First-principles data

| Crystal | Space group | System | Theory | Remark | Result | experiment |
|---|---|---|---|---|---|---|
| W in place of one Si atom in the top plane of the Si-terminated MnP-type RhSi(011) surface | - | axis convention b < a < c | r²SCAN+rVV10 on rescaled rev-vdW-DF2 geometries | the same calculation in rev-vdW-DF2 missed its lab check on pure metals; magnetic, but relaxed without spin | substitution energy (W taken from solid W, Si returned to solid Si) 3.99 eV | - |
| (112̄2) Si2 V1 surface | P6₂22 | outer planes as cut: VSi2/VSi2/VSi/Si at depths of 0.0/0.3/1.5/1.6 Å | rev-vdW-DF2 | not checked against measurements | work function 4.57 eV | Si2 V1 (P6222): work function 3.2 eV (298 K) |
| H-loss channel giving CF₃CHCF⁻ in DEA to gaseous CF₃CH=CHF | - | parent molecule: (E)-1,3,3,3-tetrafluoropropene | PBE0-D3(BJ)//ωB97X-D3(BJ) | not checked against measurements | thermochemical threshold energy at 0 K 2.52 eV | - |
| low-density amorphous structure of InGaZnO₄ at 5.24 grams per cubic centimetre | - | In atom (bonded to 5 O; 2.74 Å from the defect) at interstitial H (charge +1; as a hydroxyl; nearest metals Zn at 2.5 Å, In at 2.7 Å, Ga at 3.2 Å, Ga at 3.4 Å and Zn at 3.5 Å) | LAK on r²SCAN geometries | such values missed their lab check, which had only other elements; a learned potential made the glass | quadrupole coupling C_Q of ¹¹⁵In 291 MHz | - |
| gas-phase dissociative electron attachment e⁻ + ZrCp2Me2 → ZrCpMe2 + Cp⁻ | - | - | B2GP-PLYP-D3(BJ)//ωB97X-D3(BJ) | not checked against measurements | thermochemical threshold energy at 0 K 2.72 eV | - |
| bixbyite In₂O₃ | - | silicon-on-indium substitution adjacent to interstitial oxygen, charge +2, spin 1/2, on the In site with 6 O at a mean 2.19 Å, about C1 symmetry, nucleus: In with 6 O at 2.07 to 2.49 Å, 3.09 Å from the atom with the most spin | PBEsol on HSE06 geometries | - | net spin on the atom (in its Voronoi cell) 0.004 electrons | - |
| Pd2Si | P-62m | H migration by the interstitial mechanism, at the highest saddle for diffusion in three dimensions, H next to 2 Pd and 1 Si | r2SCAN meta-GGA | - | shortest H-Pd distance 1.74 Å; shortest H-Si distance 1.77 Å; distance of H from the nearest ideal Pd site 1.52 Å; length of H's hop 1.71 Å | - |
| O interstitial in amorphous In-Ga-Zn-O (In:Ga:Zn = 3:1:1) | - | O_a–O_b peroxo species when q = 0, r(O_a–Ga) = 2.08 Å, r(O_a–In) = 2.11 Å, r(O_b–In) = 2.18, 2.24, 2.43 Å | HSE06 (relaxed in HSE06) | a learned potential made the glass; not checked against measurements, and a related check on crystals missed; one site in one model; a lower form of another sort isn't counted | effective correlation energy U -0.48 eV | - |
| Cl at the S site of monolayer GeS in its puckered, phosphorene-type phase (free-standing) | - | - | HSE06 hybrid DFT | the same atoms are lower as another defect; such sites, shapes and spins missed their lab check | net spin moment (charge -1) 0.0 μB; distance from the Cl atom to its nearest neighbour, Ge (charge -1) 2.27 Å; Bader charge of the Cl atom (charge -1) -0.65 e | - |
| N dangling bond (backed by two Ga and one Al) near the interface of Si₃N₄ on the polar faces of Al₀.₂₅Ga₀.₇₅N | - | 0.8 Å into the Al0.25Ga0.75N from interface 2, the N face, (000-1), of Al0.25Ga0.75N against Si3N4, total charge +1, reaction: N-H + H on an anion → bare N + H2 | r2SCAN meta-GGA | one path at one site in one model; an end point may not be fully relaxed; the path dips below its start; not checked against measurements | energy of the initial state relative to the neutral dangling bond alone, H2 in the gas and a hole at the valence edge of Al0.25Ga0.75N -5.42 eV | - |
| clean (111) surface of copper | - | reaction Ru(EtCp)2 → C14H17Ru* + H* (by C-H scission; Ru(EtCp)2 = bis(ethylcyclopentadienyl)ruthenium) at a full inhibitor layer of benzenethiol (bound by PhSH → C6H5S* + ½ H2; 5.4 per nm²), less one molecule per cell,, cell footprint 1.48 nm², gas pressure set to 10 Pa | transition-state theory on optB88-vdW//r²SCAN+rVV10 | not checked against measurements; an unconfirmed saddle; the inhibitors move aside, over an unknown barrier; with estimated vibrations | Arrhenius activation energy of the reaction from the adsorbed state (250 °C) 2.71 eV; log10 of the rate constant of the reaction from the adsorbed state in s⁻¹ (250 °C) -12.3; log10 of the reverse rate constant in s⁻¹ (250 °C) 11.3; log10 of the reaction probability per collision (250 °C) -24.4 | - |
| O vacancy filled by one H in amorphous In-Ga-Zn oxide, In:Ga:Zn atomic ratio 1:1:2 | - | charge: -1, H–Ga bond: 1.66 Å, H–In bond: 2.15 Å, nearest O to H: 2.37 Å | r2SCAN meta-GGA | a learned potential made the glass; this method's wavenumbers just missed their lab check | highest harmonic wavenumber of H 1512 cm-1; Bader charge of H -0.47 e | - |